Computed values

The band of the bend of OH bonded to Si (mixed with the Si-O stretch of OH bonded to Si; motion of the slab's own bonds; the lower in wavenumber of 2 such; one mode per cell) at the reacting site before the step O-SiMe3* + [AlMe2(OiPr)]2 → O-Al2Me3(OiPr)2* + SiMe4 (earlier: SiMe3(NMe2) binds at O-H and loses NMe2 as HNMe2) on SiO2(101) (α-cristobalite, 4.9 single silanols/nm²) (computational cell 1.6 nm² in area) was studied in DFT (PBEsol) (remark: not checked against measurements), where its IR intensity per cell with the field normal to the surface equals 9.8 km/mol.